DFT results

pristine Pd(111), surface Pd atom (bonded to H and 9 Pd; 0.1 Å above the adsorbate-free surface's top heavy atom; one of 2 alike) beside reacted SiHCl3 (split into Cl3Si (on Pd) and H (on Pd)), coverage 0.95 × 10¹⁴ cm⁻² | r²SCAN+rVV10 (remark: other products may be lower) | bond distance R(Pd–H): 1.77 Å | shortest Pd-Pd bond distance: 2.72 Å | max. Pd-Pd bond distance: 2.80 Å